triclinic Ba2ZnB6O12 (P-1, triclinic) / r2SCAN shifted to the HSE06 gap / refractive index at 589 nm approximately along c* 1.60 / refractive index n at 8° from [100] (λ = 589 nm) 1.69 / refractive index n at 22° from [010] (λ = 589 nm) 1.69
monoclinic Na2LaBiTe4 (P2/m, monoclinic) / r2SCAN shifted to the HSE06 gap+SOC / refractive index at 589 nm approximately along c* 3.79 / b-axis refractive index at 589 nm 4.63 / refractive index n at 5° from [100] (λ = 589 nm) 4.62